Crystal & Space group & Case & Method & Remark & Result \\
\hline
YAg3Ni4O12 & Im-3 & - & r²SCAN & - & spin wave stiffness 449 meV Å²; exchange stiffness 3.6 pJ/m \\
FeRu2Rh9 & P4/mmm & - & r²SCAN + spin-orbit coupling & - & magnetic anisotropy constant 0.19 MJ/m³; magnetic anisotropy energy 0.20 meV per magnetic atom \\
glassy Ni$_{0.53}$Ir$_{0.29}$Si$_{0.05}$N$_{0.13}$ & - & - & r²SCAN & a learned potential made the glass & Young's modulus 118.059 GPa \\
FeCuZn$_{6}$ & P4/mmm, no. 123 & - & r²SCAN + spin-orbit coupling & - & orbital moments (spins along c, Fe) 0.062 μB; orbital moments (spins along a, Fe) 0.059 μB \\
TlAuBr2Cl2 & C2/c & 197Au Mössbauer spectrum & r²SCAN+rVV10 & - & quadrupole splitting (Au) -0.62 mm/s; field gradient Vzz (Au) -5.60 ×10²¹ V/m²; field gradient's asymmetry (Au) 0.50 \\
La$_{3}$GaO$_{6}$ & Cmc2$_{1}$, no. 36 & Ga on the La site, 8b site (0.19, 0.39, 0.04), under growth conditions most favorable to the defect & r²SCAN with HSE06 band edges & further charges may be stable & formation energy with Fermi level at valence band top (charge +1) 0.81 eV \\
melt-quenched amorphous Cu$_{0.66}$Ir$_{0.2}$Al$_{0.08}$Zr$_{0.06}$ & - & - & r²SCAN & a learned potential made the glass; the density missed its lab check & mean coordination by solid-angle shells 12.107; mean bond length by solid-angle shells 2.63 Å \\
hexagonal La₃CuSnSe₇ & P6₃ & - & r²SCAN + spin-orbit coupling & - & undoped Seebeck coefficient (900 K) -245 μV/K \\
Ba$_{5}$SrPd & Immm, no. 71 & - & r²SCAN & - & mean Bader basin volume (Ba) 54.4 Å³; mean Bader basin volume (Sr) 81.3 Å³; mean Bader basin volume (Pd) 46.7 Å³ \\
Cs3AcU2Te6 & C2/m & - & r²SCAN+rVV10 & - & theoretical band gap with spin-orbit coupling 0.23 eV \\
La$_{8}$Sn$_{3}$Bi$_{3}$ & C2, no. 5 & - & r²SCAN & - & Curie temperature 114 K; mean field temperature 139 K; Curie Weiss temperature 139 K; magnon bandwidth 322 meV \\
SiC & P3m1, no. 156 & neutral C vacancy, lattice site 1a (0 0 0.15), μ_C at the C-rich limit & r²SCAN & - & unrelaxed formation energy 5.38 eV; change of net moment 0.0 μB \\
V$_{3}$Mn$_{3}$Si$_{2}$ & R32, no. 155 & - & r²SCAN + spin-orbit coupling & - & orbital moments (spins along c, Mn) 0.016 μB; orbital moments (spins along a, Mn) 0.015 μB \\
Ra2DyCu2CoO7 & Pmmm & - & r²SCAN+U shifted to the HSE06 gap & 4f levels left out & theoretical onset above band gap 0.59 eV; onset of direct absorption at 10 per μm 2.46 eV; direct absorption at 589 nm 0.089 per μm; efficiency of an ideal solar cell 0.5 μm thick by direct absorption 12.7 % \\
CoIr & Pmmn, no. 59 & - & r²SCAN & - & field gradient Vzz (Co) 2.08 ×10²¹ V/m²; field gradient's asymmetry (Co) 0.20; quadrupole coupling size (Co) 21.1 MHz; highest NQR line (Co) 4.50 MHz; field gradient Vzz (Ir) 5.74 ×10²¹ V/m²; field gradient's asymmetry (Ir) 0.96 \\
Ba$_{2}$SrAs & R3m, no. 160 & - & r²SCAN+rVV10 & - & mean Bader basin volume (Ba) 38.0 Å³; mean Bader basin volume (Sr) 89.9 Å³; mean Bader basin volume (As) 46.7 Å³ \\